DFT results

compound  space group  case  functional  remark  result  measured
PuGe₂  C2/c, #15  +2.25% strain applied along the [001] axis  DFT (PBEsol)  doubtful: the cells may differ in a second way, such as a distortion that only some of them made, so their differences needn't come from the stated change  avg. transverse strain εT -0.825 %  -
stannite Cu₂ZnSiTe₄  -  (110)-plane biaxial strain: +3%  hybrid DFT (HSE06)  -  theoretical direct band gap 0.880 eV  unstrained Cu2ZnSiTe4 (stannite, I-42m): band gap = 1.47 eV (300 K, direct)